Computed values

Task: estimate the r2SCAN result for Br6 Cd1 Cs1 Sc1 in #149 (remark: doubtful).
Answer: effective mass of electrons 1.51 m₀

Q: What does PBEsol give for ordered Rb₀.₅Na₀.₅TlBr₀.₅Cl₁.₅ in #6?
A: The softest optical mode frequency at q = 0 (negative if unstable) is 26.09 cm⁻¹, the orientationally averaged electronic relative permittivity εr,∞ is 3.390 and the directionally averaged long-wavelength refractive index is 1.841.

Q: What does PET-OMat-S (machine-learned potential) give for La1 O4 Sr1 in #8 ((100)-plane biaxial strain: +2.25%) (remark: without LO-TO splitting)?
A: The highest optical phonon frequency at Γ is 1037 cm⁻¹.

Task: estimate the SOGGA result for Ge1 O6 Sr2 Ti1 in #225 (remark: doubtful).
Answer: effective mass of electrons 1.41 m₀

Q: What does HSE06 give for Rh1 Ta1 Zr2 in #123?
A: The formation enthalpy is -0.46 eV atom⁻¹.

Q: What does PET-OMat-S (machine-learned potential) give for Ge4 Hf1 N8 Si1 in #160?
A: The softest optical mode frequency at q = 0 (negative if unstable) is 88.09 cm⁻¹, the Tr(κL)/3 at room temperature is 5.424 W/m-K, the κph(300 K) perpendicular to the c axis is 4.292 W/m-K, the κL,c(300 K) is 7.688 W/m-K and the κl,avg (300 K, no isotope scattering) is 5.519 W/m-K.

Q: What does PET-OMAD-S (machine-learned potential) give for Hf1 N2 Y1 in #166?
A: The softest optical mode frequency at q = 0 (negative if unstable) is 141.3 cm⁻¹.

Task: estimate the rMS-RPBEl result for ZnAu2Sn in Pm (remark: doubtful: it includes the strain energy of another functional's geometry).
Answer: formation enthalpy -0.14 eV atom⁻¹

Q: What does PBE0 give for Ag1 Cl3 Na2 in #71 ((001)-plane biaxial strain: +2%)?
A: The calculated minimum vertical band gap is 5.159 eV, the strain energy Es is 2.613 meV/atom and the average in-plane normal stress (+ tensile, − compressive) is 0.924 GPa.

Task: estimate the PBEsol result for Ba3 S5 Si1 in #140.
Answer: elastic stiffness constant C13 36.40 GPa, elastic stiffness constant C33 76.91 GPa, elastic stiffness constant C44 36.89 GPa, ν (Hill average) 0.257, longitudinal sound speed in the polycrystalline material 4.301 km s⁻¹ and speed of sound (shear waves, polycrystal) 2.460 km s⁻¹

Q: What does r2SCAN give for CaCo2Si2 in I4/mmm (-1.2% biaxial strain in the (001) plane)?
A: The volume is 14.6 Å^3/atom.

Q: What does PET-OMAD-S (machine-learned potential) give for ordered AgAlSTe₀.₅Se₀.₅ in #1?
A: The volume is 23.6 Å^3/atom.

Q: What does PET-OMat-S (machine-learned potential) give for Ga3 P2 Se1 in #71?
A: The softest optical mode frequency at q = 0 (negative if unstable) is -30.89 cm⁻¹.

Task: estimate the rVV10 result for HfSnPtSe6 in R3.
Answer: volume 25.5 Å^3/atom

Task: estimate the r2SCAN result for ordered YSc₀.₅In₀.₅N₂ in #123 ((001)-plane biaxial strain: +3%).
Answer: strain energy Es 24.57 meV/atom and average in-plane normal stress (+ tensile, − compressive) 9.024 GPa

Task: estimate the rSCAN result for Ti5Rh in P4/mmm.
Answer: mean density of states in a window of roughly ±0.2 eV centred on EF 1.157 states/eV per atom

Task: estimate the RS-DDH+SOC result for MgZnSSe in P-4m2.
Answer: calculated E_gap 3.48 eV

Q: What does PBEsol give for ordered Sr₀.₂₅Ca₀.₇₅O in #221 ((001)-plane biaxial strain: +3%, cell clamped out of plane)?
A: The strain energy Es is 18.76 meV/atom and the average in-plane normal stress (+ tensile, − compressive) is 6.613 GPa.

Q: What does PBEsol give for Ge2 Pb3 S3 Se2 in #160 (remark: doubtful: the gap is so narrow that the bands may be crossed or inverted)?
A: The calculated minimum vertical band gap is 0.142 eV.

Task: estimate the PBEsol result for Al1 As1 B3 Sb3 in #38 (at 1.5 GPa).
Answer: softest optical mode frequency at q = 0 (negative if unstable) 72.49 cm⁻¹

Task: estimate the HSE06+D3(BJ) result for Hf1 S4 Te1 in #12.
Answer: calculated E_gap 1.31 eV

Task: estimate the PBEsol result for HfZr3 in Pmm2.
Answer: intrinsic resistivity at 300 K 49.2 μΩ cm

Task: estimate the r2SCAN result for Cd5 S5 Sn1 Te1 in #156.
Answer: formation enthalpy -0.56 eV atom⁻¹

Task: estimate the revTPSS result for ordered ZnS₀.₆Te₀.₄ in #119 (remark: doubtful: it includes the strain energy of another functional's geometry).
Answer: formation enthalpy -0.54 eV atom⁻¹